Computed values

## Ag6NbS8Ta (P-4m2)
r2SCAN+rVV10 and r2SCAN results
frequency of the most intense IR-active phonon: 376 cm-1
absolute infrared intensity of the most intense band: 462 km/mol
total integrated IR intensity: 1095 km/mol
highest longitudinal-optic (LO) polar mode frequency: 395 cm-1

## AgAlSe2 (P-4m2), electrons
r2SCAN+SOC results
absolute Seebeck coefficient S(T = 900 K) at doping level N = 1e+18 cm⁻³: -412 μV K⁻¹
absolute Seebeck coefficient S(T = 900 K) at doping level N = 1e+19 cm⁻³: -223 μV K⁻¹
absolute Seebeck coefficient S(T = 900 K) at doping level N = 1e+20 cm⁻³: -81 μV K⁻¹

## 4H-cadmium bromide
r2SCAN and r2SCAN+rVV10 results
highest longitudinal-optic (LO) polar mode frequency: 183 cm-1

## L12 NbRu3 (Pm-3m)
DFT-r2SCAN results
ωp: 8.1 eV
rms electron speed at EF: 0.61 ×10⁶ m/s
N(EF) for both spins: 0.99 per eV per atom
λep: 0.81
λtr: 0.78
phonon energy at which the cumulative transport electron-phonon coupling reaches half its total: 17 meV

## BiO6Y3 (Cmc21), holes
HSE06+SOC results
maximum power factor per unit relaxation time (PF/τ) at 300 K: 4.3 ×10¹⁰ W/(m K² s)
maximum power factor per unit relaxation time (PF/τ) at 600 K: 9.0 ×10¹⁰ W/(m K² s)
maximum power factor per unit relaxation time (PF/τ) at 900 K: 12 ×10¹⁰ W/(m K² s)

## H4K2Pt (P42/mnm), holes
HSE06+SOC results
remark: The holes are so heavy that they may hop rather than move in bands, which the calculation assumes
maximum power factor per unit relaxation time (PF/τ) at 300 K: 5.6 ×10¹⁰ W/(m K² s)
maximum power factor per unit relaxation time (PF/τ) at 600 K: 4.3 ×10¹⁰ W/(m K² s)
maximum power factor per unit relaxation time (PF/τ) at 900 K: 3.4 ×10¹⁰ W/(m K² s)

## PtRhZn2 (Fm-3m)
DFT-r2SCAN results
λep: 0.10
percentage of the electron-phonon coupling constant λ from the three lowest branches: 49 %
superconducting transition temperature: 0.00 K
Tc (anisotropic): 0.00 K
Sommerfeld constant γ including the electron-phonon factor (1 + λ): 3.1 mJ/(K² mol of formula units)
N(EF) for both spins: 0.30 per eV per atom

## HfMnO6Pt (P42nm)
r2SCAN+U and HSE06 results
remark: signs depend on the cell's orientation
piezoelectric stress constant (e15): -0.20 C/m²
piezoelectric stress constant (e31): -0.05 C/m²
piezoelectric stress constant (e33): 0.58 C/m²

## BaGeIrO6 (P312), at 300 K
DFT-r2SCAN results
median mean free path of heat carriers: 25 nm
median speed of heat-carrying phonons: 2.4 km/s
median τ of heat-carrying phonons: 11 ps

## Ni5O8 (C2/m), evaluated at temperature T = 600 K
r2SCAN+U results
κ_lat: 16 W/m-K
κ_lat without phonon-isotope scattering: 16 W/m-K
lattice thermal conductivity of a polycrystal with 100 nm grains: 10 W/m-K
phononic thermal diffusivity: 4.1 mm²/s
volumetric heat capacity at constant volume: 3.96 MJ/(m³ K)
Cv-weighted anharmonic phonon linewidth as % of frequency: 1.3

## Li2C2 (Immm)
DFT-r2SCAN results
ε∞: 3.14
ionic dielectric constant: 2.96
optical refractive index: 1.77
optical birefringence: 0.218
sub-bandgap reflectance: 0.077
optical polarizability: 4.63 Å³ per formula unit

## B2FO4Sb (P32)
DFT-r2SCAN results
r.m.s. amplitude of thermal vibration of F along the c-axis at T = 298 K: 0.106 Å
rms vibrational amplitude of fluorine in a direction perpendicular to c at 298 K: 0.128 Å

## ZnSc2O4 (Fd-3m)
DFT-r2SCAN results
specific heat capacity at constant volume cV (T = 298 K): 0.614 kJ/(kg K)

## AsCu3S4 (P-43m)
DFT-r2SCAN results
λep: 0.25
percentage of the electron-phonon coupling constant λ from the three lowest branches: 12 %
superconducting transition temperature: 0.00 K
Tc (anisotropic): 0.00 K
Sommerfeld constant γ including the electron-phonon factor (1 + λ): 5.7 mJ/(K² mol of formula units)
N(EF) for both spins: 0.24 per eV per atom

## K6CdO4 (P63mc)
DFT-r2SCAN results
highest longitudinal-optic (LO) polar mode frequency: 451 cm-1

## Ba5Fe4S11 (Pmn21)
r2SCAN+rVV10 and HSE06 results
ε∞: 5.60
ionic dielectric constant: 7.26
optical refractive index: 2.37
optical birefringence: 0.075
sub-bandgap reflectance: 0.165
optical polarizability: 74.2 Å³ per formula unit